H-terminated Si(100)-(2×1) (one H per dimer atom), etch step (*Si)SiBr3 → *SiBr + SiBr2(g) (SiBr2 leaving; once the site has reacted with 2 HBr), 1.18 nm² supercell
functional: RPBE//r2SCAN+rVV10
remark: r2SCAN+rVV10 missed its lab check on barriers; the saddle may be that of another motion
activation barrier: 1.13 eV
overall barrier (largest rise from any state to a later one, desorption included): 1.25 eV